tetragonal As$_2$W (I4/mmm, no. 139) was studied in PET-OMAD-S (machine-learned potential), where its ΔH$_f$ equals 0.17 eV/atom.
tetragonal Ca$_2$FeMnSi$_2$ (P$\bar{4}$m2, no. 115) was studied in SevenNet-0 (machine-learned potential), where its ΔH$_f$ equals -0.40 eV/atom.
Within PET-OMat-S (machine-learned potential), trigonal AlCoPt (P3m1, no. 156) is found to have a ΔH$_f$ of -0.33 eV/atom.
Within PBEsol, tetragonal Au$_4$BrCl$_3$ (P4/mmm, no. 123) is found to have a ΔH$_f$ of 0.34 eV/atom.
tetragonal GeSi (I$\bar{4}$m2, no. 119) was studied in r2SCAN, where its ΔH$_f$ equals 0.44 eV/atom.
Within MACE-MPA-0 (machine-learned potential), monoclinic Ge$_3$Si$_2$Sn (Cm, no. 8) is found to have a ΔH$_f$ of 0.07 eV/atom.
orthorhombic In$_2$O$_5$Pb$_2$ (Ima2, no. 46) was studied in r2SCAN, where its ΔH$_f$ equals -1.46 eV/atom.
Within PBE, IrPtAl2 (P4/mmm) is found to have a ΔH$_f$ of -0.92 eV/atom.
Within LDA, orthorhombic CoFe$_2$Pt (Pmm2, no. 25) (remark: doubtful: it includes the strain energy of another functional's geometry) is found to have a ΔH$_f$ of -0.04 eV/atom.
cubic As$_3$In$_4$P (P$\bar{4}$3m, no. 215) was studied in SCAN, where its ΔH$_f$ equals -0.32 eV/atom.
Within PBE, LaBiFe2O6 (R32) (remark: doubtful: it includes the strain energy of another functional's geometry) is found to have a ΔH$_f$ of -1.68 eV/atom.
hexagonal SeTeW (P$\bar{6}$m2, no. 187) was studied in r2SCAN+rVV10, where its ΔH$_f$ equals -0.30 eV/atom.
monoclinic Se$_4$SnTa (P2/m, no. 10) was studied in r2SCAN+D3(BJ) (remark: doubtful: it includes the strain energy of another functional's geometry), where its ΔH$_f$ equals -0.64 eV/atom.
Cd3Hg3SSe5 (P3m1) was studied in PBE+D3, where its ΔH$_f$ equals -0.39 eV/atom.
Within MACE-MPA-0 (machine-learned potential), cubic Co$_2$S$_4$Zn (Fd$\bar{3}$m, no. 227) is found to have a ΔH$_f$ of -0.50 eV/atom.
Within PBE, tetragonal Ge$_3$PtS$_7$Zr (I4mm, no. 107) (remark: doubtful: it includes the strain energy of another functional's geometry) is found to have a ΔH$_f$ of -0.26 eV/atom.